Simulation summary

compound	space group	case	theory	remark	result
the reaction SiH2I2* → SiHI2* + H* on Si-terminated NbSi2(10-12) precovered with 6.5 Br per nm²	-	1.53 nm² cell	r2SCAN+rVV10//rev-vdW-DF2	the same calculation in rev-vdW-DF2 missed its lab check on clean surfaces' barriers; the surface itself rearranges; the layer rearranges into a higher form than its reference, and a lower one may exist; the barrier may be far too high, as the top wasn't joined to the reactant; no saddle, as the path falls straight to the products	energy barrier of the proposed pathway from the adsorbed reactant 1.42 eV; peak energy of the proposed pathway relative to the adsorbed products at infinite separation 1.20 eV; Ea,app along the proposed path (gas-phase reactant as reference) 0.93 eV
near-interface Ge dangling-bond defect backed by one Ge and two Si at SiO2 on relaxed Si0.5Ge0.5(001)	-	0.5 Å into the Si0.5Ge0.5 from interface 2, total charge 0, reaction: Ge-H + NH3 → Ge-NH2 + H2	r2SCAN + transition-state theory with a kT/h prefactor	one path at one site in one model; an end point may not be fully relaxed; not checked against measurements	log10 k_−1 (k_−1 in s⁻¹, reverse step, ZPE-corrected) at 125 °C 10.3; log10 k_−1 (k_−1 in s⁻¹, reverse step, ZPE-corrected) at 400 °C 11.6
a-Ga-Zn-O (cation ratio Ga:Zn = 1:2)	-	Zn atom (bonded to 5 O; to 4 O without the defect; 2.38 Å from the defect) at interstitial H (charge -1; as a hydroxyl; nearest metals Zn at 2.2 Å, Zn at 2.4 Å, Zn at 2.4 Å, Zn at 2.4 Å and Zn at 2.7 Å)	LAK on r2SCAN geometries	such values missed their lab check; a learned potential made the glass; metals trap two of the electrons, and in HSE06 such forms are almost never as stable as charge +1; includes a lasting rearrangement of the glass	C_Q(⁶⁷Zn) 15.5 MHz
Ga2O3 in the amorphous phase	-	Ga atom (bonded to 6 O; to 5 O without the defect; 3.98 Å from the defect) at an O vacancy with one H 2.3 Å away (charge -1; as H on metal; the missing O was bonded to 3 Ga; the metals nearest to the vacant site are Ga at 1.0 Å, Ga at 1.7 Å, Ga at 3.0 Å, Ga at 3.5 Å and Ga at 3.6 Å)	LAK on r2SCAN geometries	such values missed their lab check; a learned potential made the glass; metals trap two of the electrons; includes a lasting rearrangement of the glass	gallium-71 quadrupolar coupling C_Q 16.1 MHz
wurtzite AlN	P63mc	vanadium (V, which isn't a vacancy) on Al's site, charge -1, spin 3/2, about C1 symmetry, nucleus: V with 4 N at 2.06 to 2.11 Å, part of the defect and with the most spin	PBEsol on HSE06 geometries	transition-metal guests' couplings missed their lab check; the orbital term is left out, and may be large	isotropic part of the ⁵¹V A tensor -73.2 MHz; vanadium-51 axial hyperfine parameter b (with A∥ = a + 2b) 9.78 MHz
transition state for diffusion of Cl into the Si/Ti-terminated C54-TiSi2(131) surface	-	axes a < b < c, 1.4 Cl atoms/nm², between its most stable site on the surface and that 2.15 to 4.3 Å deep	rev-vdW-DF2	the saddle leads to a state with a displaced host atom	h_Cl above the clean-surface top atomic plane -3.50 Å; r(Cl–nearest Ti) 2.27 Å; r(Cl–nearest Si) 2.37 Å; q_Bader(Cl) -0.86 e
Ru(0001) + 1/4 ML O (hcp hollows, 2×2)	-	band of the rock of CH3 bonded to three Ru (the higher in wavenumber of 2 such; one mode per cell) at the reacting site after the step AlMe3 → AlMe2* + Me*, lateral cell size 1.0 nm²	rev-vdW-DF2	such values missed their lab check in r2SCAN+rVV10; the product may have lower forms	vibrational frequency in the harmonic approximation 651 cm^-1
Ag atom inserted into amorphous Zn2SiO4	-	averaged over cells with only the lowest-energy site of each counted	r²SCAN	not checked against measurements; a learned potential made the glass; inside a band	double donor level (+2/+1) above Ev -0.20 eV
wurtzite-structure AlN containing 16.7 at.% magnesium and 16.7 at.% silicon relative to total cations	-	(0001) epitaxial film, biaxial strain of +2%, alloy modelled by one Al32Mg8Si8N48 SQS, spatially uniform P reversal passing through hexagonal BN-like layers	LDA	the same calculation in r2SCAN+rVV10 missed its lab check; real films switch at far lower fields	Ec,int from the path's maximum slope, forward direction 27.8 MV/cm; Ec (intrinsic, max. path slope, backward) 27.9 MV/cm
m-ZrO2	-	N substitutional on O complexed with a Nb substitutional on Zr, charge +1, spin 1/2, on the O site with 3 Zr at a mean 2.09 Å, about C1 symmetry, nucleus: Nb with 6 O at 1.91 to 2.23 Å and 1 N at 2.02 Å, part of the defect, 2.02 Å from the atom with the most spin	DD-PBE0 on HSE06 geometries	transition-metal guests' couplings missed their lab check; this charge is never the stable one	⁹³Nb isotropic hyperfine coupling constant -44.9 MHz; anisotropic hyperfine constant b of ⁹³Nb (A∥ = a + 2b) -2.83 MHz
bare Rh(100) following fluorine adsorption, 3.5 × 10¹⁴ cm⁻² F added	-	lateral cell area of 1.15 nm²	r2SCAN+rVV10	its electronic state is in doubt	avg. Bader partial charge, added F on 2 Rh -0.59 e; mean F-Rh bond length for added F bonded to 2 Rh 2.056 Å
α-cristobalite SiO2(101) slab with Si-H coverage of 4.9/nm²	-	C atom (in C2H5O2; bonded to 3 H and C) of reacted acetic acid (turned into C2H5O2 (with H from the slab, on Si)), 0.61 nm⁻² coverage	HSE06 ΔSCF on r2SCAN+rVV10 geometries	its lab check passed, but had no case like this; other products may be lower	BE(C 1s) relative to E_vac of the surface prior to adsorption (single-line experimental calibration) 290.51 eV
aqueous cleavage of the Ge-Ge bond of GeH3-GeH3 (a cluster model of germanium) by water (helped by H3PO4)	-	with 3 extra water molecules treated explicitly, 1 mol L⁻¹ etchant, direct pathway involving no adduct	ωB97M-V/C-PCM//B3LYP-D4	this method missed its lab check; ωB97M-V's barriers for Ge and SiGe are far above those from measured etch rates	Gibbs free energy barrier at 25 °C (largest rise from the reactants or any preceding minimum) 195.9 kJ mol⁻¹; common logarithm of the transition-state theory (TST) rate per bond per second in 1 molar etchant at 25 °C -21.5
RhSi	P213	B20 structure, shear on the (001) plane in the [110] direction, all other stress components relaxed to zero	r²SCAN	-	strain normal to the shear plane at 1.4% shear strain 0.0 %; strain normal to the shear plane at 3.5% shear strain 0.1 %; strain normal to the shear plane at 7% shear strain 0.3 %; strain normal to the shear plane at 10.5% shear strain 0.8 %; strain normal to the shear plane at 14% shear strain 1.4 %; strain normal to the shear plane at 17.5% shear strain 2.2 %
antipolar orthorhombic (Pbca) ZrO2 with Ba on 6.25% of the cation sites and compensating vacancies on 3.12% of the O sites	-	clamped to the polar phase's (001) plane at -2% biaxial strain, in its own lowest orientation, one quasi-random Zr30Ba2O62 cell	HSE06 on r2SCAN+rVV10 geometries	not checked against measurements	theoretical electronic band gap (counting any defect levels) 5.29 eV
Co	Fm-3m	in tension along [110], other stresses relaxed	GGA-PBEsol	past the first instability in PBEsol	true stress at 6.2% tensile strain 12.8 GPa; true stress at 7.5% tensile strain 13.6 GPa; true stress at 8.6% tensile strain 13.9 GPa; true stress at 10% tensile strain 13.5 GPa; true stress at 12.5% tensile strain 9.50 GPa
chlorine interstitial in the subsurface region of Mo(111)	-	Cl areal density 1.9 nm⁻², energetically preferred site between 2.15 and 4.3 Å deep	r2SCAN+rVV10 on rescaled rev-vdW-DF2 geometries	the same calculation in rev-vdW-DF2 missed its lab check on pure metals	Cl absorption energy relative to gas-phase HCl − ½ H2 (negative = exothermic) 6.32 eV; E_rel with respect to Cl_ads 8.64 eV
parallel bilayer of CdI2-type ZnBr2 on GaSe in AbbA CaB stacking	-	stacking sequence read from the bottom up, capital letters denote anions, lattice-matched by strain	HSE06 on r2SCAN+rVV10 geometries	not checked against measurements	highest valence-band energy minus the top-side vacuum energy, at 0.21 of the way from the Γ point to the K point -6.220 eV; VBM weight on layer 1 from the bottom 96 %; VBM weight on layer 2 from the bottom 4 %; zone-center conduction-band minimum (CBM) measured from the upper-surface vacuum level -3.296 eV; layer 1 character of the conduction-band minimum (bottom layer = 1) 83 %; layer 2 character of the conduction-band minimum (bottom layer = 1) 17 %
Sn in place of one Si atom 0.7 Å below the Si/Ti-terminated TiSi(210) surface	-	axes b < c < a	BEEF-vdW on rescaled rev-vdW-DF2 geometries	the same calculation in rev-vdW-DF2 missed its lab check on pure metals	substitutional defect formation energy with chemical potentials from solid α-Sn and solid Si 1.05 eV; segregation energy relative to the equivalent site 5.0 Å below the surface (negative if this site is favored) -1.10 eV
reaction W(C6H6)* + O* → W(cyclo[CCHCHCHCHCH])* + OH* on W(110)	-	-	r2SCAN+rVV10//rev-vdW-DF2	this method puts whole depositions too far uphill; an adsorbate's ring lies on the surface, and has nearly left its metal	ΔE_rxn (species adsorbed separately) 0.74 eV
Al3Ni2	P-3m1	freestanding NW (wire axis ∥ [0001], D = 0.84 nm), 20 atoms/cell, cell formula Al12Ni8	r²SCAN	this method missed its lab check on elements' work functions	Φ 4.54 eV
diamond(111) fully terminated by H, one H per top-layer C atom	-	ordered monolayer of the alkene C8H8 (C-H* + R-CH=CH2 → C-CH2CH2R*, R = phenyl), molecules packed at 3.65 per nm², 1 to a cell	r2SCAN+rVV10 on rev-vdW-DF2 geometries	this kind of calculation missed its lab check; such changes were mostly too negative	work function change upon coating (vacuum level shift, no band bending) 0.00 eV
otherwise H-covered Si(110)	-	reaction SiHCl3(g) → SiHCl2* + Cl* (dissociative adsorption) at two top atoms that face each other across a trough (bare Si and bare Si), 1.25 nm² cell	transition-state theory on r2SCAN+rVV10	this method missed its lab check on barriers	log10 of the gas-surface reaction rate in s⁻¹ per free site at a reactant gas pressure of 1 Torr and 400 °C 0.2; log10 of the gas-surface reaction rate in s⁻¹ per free site at a reactant gas pressure of 1 Torr and 600 °C 0.6; log10 of the gas-surface reaction rate in s⁻¹ per free site at a reactant gas pressure of 1 Torr and 800 °C 0.8; log10 of the gas-surface reaction rate in s⁻¹ per free site at a reactant gas pressure of 1 Torr and 1000 °C 1.0; log10(k/s⁻¹) from the adsorbed state at 400 °C 9.2; log10(k/s⁻¹) from the adsorbed state at 600 °C 9.9
gaseous La(NH2)(OiPr)2	-	name: amidodiisopropoxolanthanum	ωB97M-V//ωB97X-D3(BJ)	not checked against measurements	IE_v 8.36 eV; AIE 7.43 eV; vertical first electron affinity 0.20 eV; EA (adiabatic) 0.31 eV; anion VDE 0.43 eV
O interstitial near the amorphous Al2O3/amorphous In3GaZn2O8 interface	-	on the a-Al2O3 side, 1.5 Å from interface 2, bonds: 2 O at charge +2, 2 Al and 1 Ga at charge -2	HSE	one site in one model; the defect moves or rebonds away from this site; its depth differs with its charge; this method missed its lab check; includes rebonding	mass-weighted displacement ΔQ between charge states 0 and -2 17.6 amu^½ Å
bare Ni(111)	-	ordered monolayer of the phosphonic acid C11H25O4P (R-PO(OH)2 → RPO3H* + ½ H2, R = 11-hydroxyundecyl), 4.81 molecules per nm², 1 per cell	BEEF-vdW on rev-vdW-DF2 geometries	this kind of calculation missed its lab check; such changes were mostly too negative	work-function modification Δϕ due to the coating -0.49 eV
Ir(C2H4)2Cp adsorbed on Ir(211) precovered with 5.5 H per nm²	-	1.82 nm² cell	rev-vdW-DF2	-	net QTAIM charge on the adsorbate -0.21 e; ΔWF on adsorption -0.96 eV
splitting of Mo(CO)3* into Mo(CO)2* and CO* on the Mo5Si3(110) surface with silicon as the outermost layer	-	-	r2SCAN+rVV10//rev-vdW-DF2	this method puts whole depositions too far uphill	ΔE_rxn (species adsorbed separately) -0.11 eV
gas-phase dissociative ionization e⁻ + Co(MeCp)(C4H6) → Co(MeCp)⁺ + 1,3-C4H6 + 2 e⁻	-	ligand: butadiene	r2SCAN-D4//ωB97X-D3(BJ)	not checked against measurements; the double hybrid and the other functionals disagree	thermodynamic threshold (T = 0 K) 9.76 eV
a-In-Zn-O (cation ratio In:Zn = 5:1)	-	In atom (neighbours O at 2.13, 2.18, 2.18, 2.18, 2.19 and 2.29 Å; nearest metal In at 3.09 Å; 4.64 Å from the defect) at an O vacancy with one H 2.5 Å away (charge 0; as H on metal; the missing O was bonded to 3 In and 1 Zn; the metals nearest to the vacant site are In at 2.0 Å, In at 2.4 Å, In at 2.5 Å, In at 2.5 Å and Zn at 3.7 Å)	HSE06 on r2SCAN geometries	a learned potential made the glass; it may ionize in a larger cell; this form is never the stable one in HSE06	s-channel spin population in the atom's projector augmented-wave sphere 0.002 electrons; p spin population ρp inside the atom's PAW sphere 0.000 electrons; local d spin magnetization in the PAW sphere 0.001 electrons
α-Al2O3	-	Ga substitutional on Al complexed with H at an interstitial site, spin magnetic moments of 0 and 1 μB in charge states +1 and 0, respectively, metastable in charge state 0	r2SCAN + one-dimensional multiphonon theory with HSE06 coupling	one charge is never the lowest (negative U); from an extrapolated curve; near or past the s-wave limit, so it only shows fast capture; such values missed their lab check badly, and real capture can be far faster	direct multiphonon electron capture cross-section at 300 K, charge state +1 4.7e-13 cm²
iPrOH adsorbed on bare GaAs(110)	-	adsorbed as the whole molecule, 0.74 per square nanometre	r2SCAN+rVV10	-	shortest bond from adsorbate O to surface Ga 2.06 Å; largest change in carbon-oxygen bond length on adsorption 0.034 Å; largest change in oxygen-hydrogen bond length on adsorption 0.017 Å